clinopyroxene MgGeO3 (space group C2/c), Al on Ge's site; r2SCAN with HSE06 band edges; emission width at 300 K (electron capture at charge 0) 0.72 eV
zinc telluride (ZnTe), Al diffusing interstitially, 1+ charge state; RPA+ on r2SCAN's orbitals (remark: this method missed its lab check); migration barrier (in all three dimensions) 1.00 eV
Ag2CdSnS4 (space group I-42m), N on S's site; HSE; transition level above valence band (0/-1) 0.65 eV; transition level below conduction band (0/-1) 0.66 eV
SbSe2 (space group C2/m, no. 12), (11-2)-oriented surface, SbSe2-terminated, with SbSe2 beneath, from the bulk band edges; r2SCAN+rVV10; ionization energy 5.30 eV
PtSi3P2 (space group P1), As on P's site, site 1a at 0.44 0.68 0.33, in the growth that favours it most; r2SCAN with HSE06 band edges; formation energy with Fermi level in mid gap -0.03 eV
AgInW2O8 (space group P2/c), Tm on Ag's site; r2SCAN with HSE06 band edges (remark: further charges may be stable); zero phonon line (hole capture at charge +1) 2.51 eV; relaxation energy (hole capture at charge +1) 0.71 eV; mean phonon energy (hole capture at charge +1) 72 meV; lower bound on the Huang Rhys factor (hole capture at charge +1) 9.8; classical barrier to nonradiative capture (hole capture at charge +1) 1.14 eV; emission peak if radiative (hole capture at charge +1) 1.80 eV
ZnSnF6 (space group R-3), Al on Zn's site; r2SCAN with HSE06 band edges (remark: further charges may be stable); unpaired electrons (charge +1) 0.00; unpaired electrons (charge 0) 1
Na8Ga2O7 (space group P2_1/c, no. 14), self-trapped hole polaron; r²SCAN; trapping energy 0.78 eV; level above valence band 2.06 eV; distortion energy 1.28 eV
Sr2SnS4 (space group Ama2, no. 40), antisite Sr on the Sn sublattice; r2SCAN+rVV10 with HSE06 band edges; unpaired electrons (charge +3) 1; unpaired electrons (charge +2) 0.00; unpaired electrons (charge 0) 0.00; unpaired electrons (charge -2) 0.00
CaCu3O4 (space group Pm-3n), (111) surface, ending in Ca over Cu3O4, from the bulk band edges; r²SCAN; ionization energy 3.46 eV
silicon (Si), Ti diffusing interstitially, neutral charge state, unpaired electrons: 2; HSE; migration barrier (in all three dimensions) 1.80 eV
Cu2ZnSiSe2S2 (space group C2, no. 5), Si vacancy; r2SCAN with HSE06 band edges (remark: further charges may be stable); unpaired electrons (charge +2) 0.00; unpaired electrons (charge +1) 1; unpaired electrons (charge -1) 3; unpaired electrons (charge -2) 0.00; unpaired electrons (charge -3) 1
B20 iron germanide (space group P2_13, no. 198), (110)-oriented surface, Ge-terminated, with Ge and Fe beneath; r²SCAN; moment within spheres of topmost atoms (Fe) 2.68 μB
TbPtSb (space group F-43m, no. 216), Tb vacancy, at the chemical potential limit most favorable to the defect; r2SCAN with HSE06 band edges; formation energy with Fermi level in mid gap 1.30 eV
SnSeS (space group P3m1, no. 156); HSE; theoretical layer band gap 1.73 eV
Hf2Hg (space group I4/mmm), (101) surface, ending in Hf over Hg; r²SCAN; work function 3.47 eV